Computed values

- amorphous InGaZnO4, reaction Ga-O + H2 → Ga-H + H-O of one molecule with one Ga-O bond, at one 1.84 Å bond picked for a low product, with the attacked Ga bonded to 4 O, and the leaving O to 2 Ga and 1 Zn at angles of 89° and 96° to the bond, in the product: r2SCAN+rVV10 (remark: a learned potential made the glass; other bonds change too; reducing the cations instead may be far more favourable) Bader charge on Ga at the site of attack 1.66 e, QTAIM charge of the leaving O atom -1.32 e, Bader effective charge of the attacking H atom from the molecule -0.35 e, QTAIM charge of the transferred H atom 0.63 e